Calculated properties

When a sheet of OsTlOCl4 is calculated with r²SCAN, the cell length a is 3.683 Å, the b is 7.345 Å and the z_max − z_min of the atomic positions is 3.276 Å.
When Ti8C4N3O in R-3m is calculated with PBEsol+DMFT, the largest persistent d-electron local moment in the paramagnet is 0.044 μ_B and the instantaneous d-shell moment (maximum over sites) is 1.486 μ_B.
When V_Ca^0 in CaNb2O6 in C2/m (36-atom simulation cell) is calculated with LDA, the total magnetization of the cell is 2 μ_B and the max. atomic spin moment m_s is 0.216 μ_B.
We ran LDA on the (010) surface of MgCd3SSe3 in Cm (10.6 Å film) (remark: doubtful: it includes the strain energy of another functional's geometry) and found that its specific surface energy is 0.4 J m⁻².
When the BaPtZn(11-20) surface in P6_3/mmc (d_slab = 8.8 Å) is calculated with optPBE-vdW (remark: doubtful: it includes the strain energy of another functional's geometry), the specific surface energy is 0.7 J m⁻².
We ran mBEEF on Nb_Zr^0 (site 1 of 2) in Zr2Ti2NbN5 in R3m (40-atom simulation cell) (remark: doubtful: the cells may differ in a second way, such as a distortion that only some of them made, so their differences needn't come from the stated change) and found that its electronic DOS in a window of about ±0.4 eV centered on the Fermi energy is 0.377 states/eV per atom.
We ran GGA-PBEsol on the PtGeSb(001) surface in P2_1/c (d_slab = 5.8 Å) and found that its mean nearest-neighbour distance is 2.463 Å, its height difference between the highest and lowest nuclei in the film is 2.926 Å and its closest atom–atom distance is 2.408 Å.
We ran HSEsol on La5Zn3 in P4/mmm and found that its electronic DOS in a window of about ±0.4 eV centered on the Fermi energy is 0.847 states/eV per atom.
We ran r²SCAN on Zn_Cu in V4AuCuC2 in P-6m2 (sublattice concentration 1/4) and found that its cell length a is 2.905 Å, its cell parameter along the c axis is 13.03 Å, its average nearest-neighbor distance at the 12-coordinate dopant site is 2.797 Å and its volume change per atom is 0.534 %.
We ran HSE06 on Co_Ga^0 in V2CoGa in P4/mmm (vs. pure elements, 32 atoms/cell) (remark: doubtful: it includes the strain energy of another functional's geometry) and found that its ΔE_f is 0.9 eV.
When Cd substituting for In in LaZnIn in P63mc (1 in 8) is calculated with GGA-PBEsol, the electronic DOS in a window of about ±0.4 eV centered on the Fermi energy is 0.619 states/eV per atom.
When AgCu2Al4 in R-3m is calculated with EAM (force field), the mean atomic volume is 16 Å³/atom.